Sc3SbTe2 (space group No. 15) by r²SCAN+rVV10 → states at the Fermi level 0.56 per eV per atom
Y2ScGaN (space group P4/mmm) by r²SCAN → mean Bader charge (Y) 1.52 e, mean Bader charge (Sc) 1.41 e, mean Bader charge (Ga) -2.37 e, mean Bader charge (N) -2.10 e
Ca2Co2Si2C (space group No. 12) by r²SCAN → bulk modulus 92 GPa
LiCmCu2P2 (space group P-3m1) by r²SCAN → nearest neighbours (Cu–P) 2.35 Å, nearest neighbours (Li–Cu) 2.54 Å, nearest neighbours (Cm–P) 2.91 Å